Calculated properties

1. fluorinated (10-10) facet of wurtzite-phase ZnO carrying 11.9 F per square nanometre, ligand transfer F* + AlF(CH3)2 → CH3* + AlF2(CH3), which hands CH3 to a top Zn atom (originally bonded to 4 F and 1 O), lateral cell area of 1.34 nm²: r2SCAN+rVV10 (remark: the surface is metastable, as it has a lower form) carbon-zinc distance in the transition-state geometry, for the bond that forms 2.07 Å, aluminum-fluorine distance in the transition-state geometry, for the bond that forms 1.71 Å, aluminum-carbon distance in the transition-state geometry, for the bond that breaks 2.41 Å, fluorine-zinc distance in the transition-state geometry, for the bond that breaks 2.22 Å, ν_imag of the transition state (lower bound) 181 cm^-1